DFT results

| Crystal | Case | Functional | log10(kf/s⁻¹) at 200 °C | log10(kf/s⁻¹) at 300 °C | log10(kf/s⁻¹) at 400 °C | Base-10 logarithm of the per-site reverse rate constant in s⁻¹ at 300 °C and unit coverages |
|---|---|---|---|---|---|---|
| reaction dmap* → CH3CHCH2N(CH3)CH3* + O* on Al-terminated Ni2Al3(10-11) | dmap: 1-dimethylamino-2-propoxide | harmonic transition-state theory on RPBE//rev-vdW-DF2 | -0.6 | 1.9 | 3.7 | -11.6 |